First-principles data

## bare (111)-oriented copper surface, ordered monolayer of the amine C6H7N (R-NH2 → RNH2*, R = phenyl), 5.21 × 10¹⁴ molecules/cm², 2 per cell
rev-vdW-DF2 results
remark: this kind of calculation missed its lab check; such changes were mostly too negative; not every molecule is bonded to the surface
Φ_coated − Φ_uncoated: -1.07 eV